1. Ga1 In1 O4 Zn1 (R3m), pair: Ga Zn: a learned potential ML-potential energy change for the most favourable interchange of two atoms (ML-relaxed cells, not DFT-relaxed) -0.20 eV, energy above the parent crystal of the most favorable other chemical ordering, from a machine-learning interatomic potential in cells optimized by it and not by DFT (smallest cells, or any if clearly below the parent) -17 meV atom⁻¹
2. Hf1 N2 Zn1 (P3m1), pair: Hf Zn: a learned potential ML-potential energy change for the most favourable interchange of two atoms (ML-relaxed cells, not DFT-relaxed) 1.50 eV, energy above the parent crystal of the most favorable other chemical ordering, from a machine-learning interatomic potential in cells optimized by it and not by DFT (smallest cells, or any if clearly below the parent) 134 meV atom⁻¹
3. Nb3 Sb2 Te5 (I-43m), pair: Sb Te: a learned potential ML-potential energy change for the most favourable interchange of two atoms (ML-relaxed cells, not DFT-relaxed) -0.01 eV, energy above the parent crystal of the most favorable other chemical ordering, from a machine-learning interatomic potential in cells optimized by it and not by DFT (smallest cells, or any if clearly below the parent) -2 meV atom⁻¹
4. N3 Ta1 Zn2 (Cmc2_1), pair: Ta Zn: a learned potential ML-potential energy change for the most favourable interchange of two atoms (ML-relaxed cells, not DFT-relaxed) 1.94 eV, energy above the parent crystal of the most favorable other chemical ordering, from a machine-learning interatomic potential in cells optimized by it and not by DFT (smallest cells, or any if clearly below the parent) 0.0 meV atom⁻¹
5. mu-Nb6Co7: a learned potential ML-potential energy change for the most favourable interchange of two atoms (ML-relaxed cells, not DFT-relaxed) 0.04 eV, energy above the parent crystal of the most favorable other chemical ordering, from a machine-learning interatomic potential in cells optimized by it and not by DFT (smallest cells, or any if clearly below the parent) 74 meV atom⁻¹
6. Al1 Co4 Mn3 (Im-3m), pair: Al Mn: a learned potential ML-potential energy change for the most favourable interchange of two atoms (ML-relaxed cells, not DFT-relaxed) 0.01 eV, energy above the parent crystal of the most favorable other chemical ordering, from a machine-learning interatomic potential in cells optimized by it and not by DFT (smallest cells, or any if clearly below the parent) -9 meV atom⁻¹
7. Sb1 Sc4 Te3 (P6_3/mmc), pair: Sb Te: a learned potential ML-potential energy change for the most favourable interchange of two atoms (ML-relaxed cells, not DFT-relaxed) -0.02 eV, energy above the parent crystal of the most favorable other chemical ordering, from a machine-learning interatomic potential in cells optimized by it and not by DFT (smallest cells, or any if clearly below the parent) 9 meV atom⁻¹
8. Cu2 Se2 Sn1 Te2 Zn1 (C2), pair: Cu Zn: a learned potential ML-potential energy change for the most favourable interchange of two atoms (ML-relaxed cells, not DFT-relaxed) 0.22 eV, energy above the parent crystal of the most favorable other chemical ordering, from a machine-learning interatomic potential in cells optimized by it and not by DFT (smallest cells, or any if clearly below the parent) -3 meV atom⁻¹
9. Bi1 In1 Te2 (R-3m), pair: Bi In: a learned potential ML-potential energy change for the most favourable interchange of two atoms (ML-relaxed cells, not DFT-relaxed) 0.15 eV, energy above the parent crystal of the most favorable other chemical ordering, from a machine-learning interatomic potential in cells optimized by it and not by DFT (smallest cells, or any if clearly below the parent) 2 meV atom⁻¹